DFT results

cubic Y<sub>2</sub>O<sub>3</sub>, substitutional Al impurity at the Y site paired with an O-site vacancy, charge -1, spin 1/2, on the Y site with 6 O at a mean 2.28 Å, about C1 symmetry by HSE => net spin on all the Al atoms 0.11 electrons, net spin on all the O atoms 0.27 electrons, net spin on all the Y atoms 0.62 electrons
Hf<sub>0.5</sub>Zr<sub>0.5</sub>O<sub>2</sub>:(Y,P) in the polar Pca2₁ phase, on 6.25% and 6.25% of cation sites respectively, stress-free, one quasi-random Hf14Zr14Y2P2O64 cell by GGA-PBEsol (remark: not checked against measurements) => mean optical permittivity 5.10
β-Ga<sub>2</sub>O<sub>3</sub>, interstitial As, charge +5, no free-carrier scattering, averaged over directions by HSE06 (partly with r2SCAN force constants) + T-matrix and Boltzmann transport (remark: the same calculation in r2SCAN missed its lab check on dopants that give free carriers; the defect's scattering is probably a little low) => threshold defect concentration (lowering the lattice thermal conductivity at 300 K by 10%) 1.3e+19 cm⁻³, threshold defect concentration (lowering the lattice thermal conductivity at 300 K by 50%) 2.1e+20 cm⁻³
MoP in P-6m2, No. 187, Cl trapped at a vacancy of Mo, Cl next to 2 Mo and 6 P, including the vacancy's formation, Cl taken from Cl2 gas, removed Mo referred to the pure element by PBEsol on rescaled r2SCAN geometries (remark: not checked against measurements) => solution energy (without zero-point energy) 4.94 eV, solution energy (with zero-point energy from r2SCAN) 4.98 eV
borosilicate glass with four B to 15 Si (modelled as Si30B8O72), reaction B-O + HCl → B-Cl + H-O of one molecule with one B-O bond, mean over 3 typical bonds by PBE0-D3(BJ) on r2SCAN+rVV10 geometries (remark: the same calculation in r2SCAN+rVV10 missed its lab check on reaction energies; the glass is a bond-switching model; at some sites the attacked bond doesn't fully break) => reaction energy (from the free gas and the empty glass, negative if favourable) 0.57 eV
stibnite Sb<sub>2</sub>S<sub>3</sub>, interstitial Co, with the pure elements as reservoirs by rev-vdW-DF2 with HSE06 band edges (remark: a lower state may be missing; not checked against measurements) => formation energy with Fermi level in mid gap 0.82 eV, most stable charge with Fermi level in mid gap 1 e
CO<sub>2</sub> adsorbed on the CO-precovered Al-terminated RuAl(100) surface (11.2 CO/nm²), 1.07 nm² cell by rev-vdW-DF2 (remark: an adsorbed state may be short-lived) => net Bader charge on the adsorbate 0.00 e, work function change on adsorption 0.01 eV, highest harmonic wavenumber of the adsorbate 2343 cm-1
amorphous In-Ga-Zn oxide (In:Ga:Zn = 5:1:6), Zn atom (neighbours O at 1.95, 2.01, 2.08, 2.09 and 2.33 Å; nearest metal Zn at 2.83 Å; 3.82 Å from the defect) at interstitial H (charge +1; as a hydroxyl; nearest metals In at 2.6 Å, Zn at 2.7 Å, In at 2.8 Å, In at 2.8 Å and Ga at 2.9 Å) by r2SCAN ΔSCF (remark: not checked against measurements; a learned potential made the glass; without the cell's charged background, about 0.2 eV higher per unit of positive charge) => core-level Zn 2p binding-energy shift (relative to its element's mean in the defect-free film) 0.19 eV